First-principles data

Compound, Space group, Case, Theory, Remark, Result, expt.
WC-type NbN, "P-6m2, #187", "(11-20) surface, thickness t = 7.3 Å", LDA, -, work function Φ 4.32 eV, NbN (phase not stated): work function = 3.92 eV
MgCd2Zn3O6, -, "(10-10) film, about 10 Å thick ({11-20} on the underlying hexagonal axes), with Cu for the outermost Cd", PBE, -, largest atomic spin magnetic moment 0.518 μB, -
Pd2Ni3, C2/m, "(100) surface, 3.7 Å film", PBE, -, surface energy σ 1.81 J/m², -
Ge1 Hf1 O8 Si1 Sn1, "P2, #3", -, LDA, doubtful: it includes the strain energy of another functional's geometry, ΔH_mix relative to SnGe2SiO8 (P2) and SnHf2SiO8 (P2) 37.52 meV per atom, -
Nb1 S1 Se1, "P6_3mc, #186", "nanosheet, 2 monolayers", PBE+D3(BJ), -, ⟨dNN⟩ 2.508 Å; z_max − z_min of the atomic positions 9.411 Å; mean spacing of neighbouring layers 6.165 Å, -
Al1 La2 O6 Sc1, "R-3, #148", "(11-20) surface, thickness t = 5.6 Å", r2SCAN, doubtful: it includes the strain energy of another functional's geometry, surface energy σ 1.20 J/m², -
Co1 Fe1 Ni1, "I4mm, #107", "(1 1 0) surface, thickness t = 8.7 Å", PBEsol, -, surface energy σ 2.72 J/m², -
In5AlN6, P3m1, "neutral N interstitial, 36-atom cell", PBE, -, displacement d_max of the most displaced host atom 0.726 Å, -
Ba1 Nb1 O6 Sb1, "P312, #149", -, PBE, doubtful: the cell and its end members may not have kept one structure, ΔH_mix relative to BaSb2O6 (P-31m) and BaNb2O6 (P-31m) 37.85 meV per atom, -
Al3 Ga1 N4, "C222, #21", "neutral Al vacancy (site 2 of 2), -2.4% equibiaxial strain in (110) ∥ cubic {100}, supercell size: 32 atoms", PBEsol, "doubtful: the cell, or its vacuum, may be too small for this result", cell spin magnetic moment 0.498 μB; largest atomic spin magnetic moment 0.161 μB, -
C3 Ge2, "R3m, #160", -, rev-vdW-DF2, -, ΔHf 0.79 eV per atom, -
Al1 As1, -, "film, in (110) orientation,, ca. 12 Å thick", PBEsol, -, conduction band minimum below the vacuum level 4.23 eV, -